First-principles data

compound	case	theory	remark	result
gaseous CoO(OH)	name: hydroxooxocobalt	B2GP-PLYP-D3(BJ)//ωB97X-D3(BJ)	not checked against measurements; a ground state's spin is unsure	AIE 10.96 eV
gaseous CH3OCH2CH2OCH2	-	ωB97M-V//ωB97X-D3(BJ)	not checked against measurements	first adiabatic ionization energy (cation relaxes to a rearranged structure) 6.13 eV
gaseous Ga(C5Me5)	name: (pentamethylcyclopentadienyl)gallium	PBE0-D3(BJ)//ωB97X-D3(BJ)	not checked against measurements; a structure keeps a stray imaginary mode	AIE 7.02 eV
gaseous iPrCp	name: isopropylcyclopentadienyl radical	ωB97M-V//ωB97X-D3(BJ)	not checked against measurements	first adiabatic ionization energy (cation relaxes to a rearranged structure) 7.05 eV; vertical first electron affinity 1.49 eV; first VDE of the corresponding monoanion 1.92 eV
gaseous MoOF3	name: trifluorooxomolybdenum	CCSD(T)//ωB97X-D3(BJ)	not checked against measurements	AIE 9.08 eV; vertical first electron affinity 1.37 eV; adiabatic electron affinity EA_ad 2.33 eV; first VDE of the corresponding monoanion 3.04 eV
gaseous Ti(CH2SiMe3)Cl3	name: trichloro(trimethylsilylmethyl)titanium	B2GP-PLYP-D3(BJ)//ωB97X-D3(BJ)	not checked against measurements; the ion is at best metastable	AIE 9.05 eV
gaseous CFBr2	name: dibromofluoromethyl radical	B2GP-PLYP-D3(BJ)//ωB97X-D3(BJ)	-	AIE 7.97 eV
gaseous Zr(tBu)Cl2	name: (tert-butyl)dichlorozirconium	ωB97M-V//ωB97X-D3(BJ)	not checked against measurements	AIE 6.56 eV
gaseous BMeF2	name: difluoro(methyl)borane	PBE0-D3(BJ)//ωB97X-D3(BJ)	a structure keeps a stray imaginary mode	AIE 11.62 eV
gaseous Al(nPr)Cl	name: chloro(propyl)aluminium	B2GP-PLYP-D3(BJ)//ωB97X-D3(BJ)	-	AIE 6.59 eV
gaseous Co(NO)	name: nitrosylcobalt	ωB97M-V//ωB97X-D3(BJ)	not checked against measurements; the double hybrid and the other functionals disagree; a ground state's spin is unsure; spin-contaminated; lacks the spin-orbit correction	AIE 7.10 eV
gaseous SnCl3(NSi2H6)	name: trichloro(disilylamido)tin	ωB97M-V//ωB97X-D3(BJ)	not checked against measurements; the ion is at best metastable	AIE 9.35 eV
gaseous ZrCl2Br	name: bromodichlorozirconium	B2GP-PLYP-D3(BJ)//ωB97X-D3(BJ)	not checked against measurements	AIE 7.75 eV; vertical first electron affinity 1.29 eV
gaseous Cu(NMe2)	name: (dimethylamido)copper	ωB97M-V//ωB97X-D3(BJ)	not checked against measurements; a structure keeps a stray imaginary mode	AIE 6.68 eV
gaseous TiF2Cl	name: chlorodifluorotitanium	PBE0-D3(BJ)//ωB97X-D3(BJ)	not checked against measurements	AIE 9.25 eV; vertical first electron affinity 1.03 eV
gaseous SiCl(NEtMe)	name: chloro(ethylmethylamido)silicon	ωB97M-V//ωB97X-D3(BJ)	not checked against measurements	AIE 8.47 eV